{"compound": "rearranged bare monoclinic HfO2(001) after adsorption of 8.5 HCl/nm²", "system": "A = 1.05 nm² per surface cell", "method": "r²SCAN+rVV10", "remark": "a rebuilt layer, which a real surface needn't reach; from a provisional projection", "avg. ICOHP (O–Hf back bonds, intact), before modification, surface O binding 1 added H [eV]": -7.23, "mean ICOHP of the intact O–Hf back bonds after modification, for surface O bonded to 1 added H [eV]": -5.23}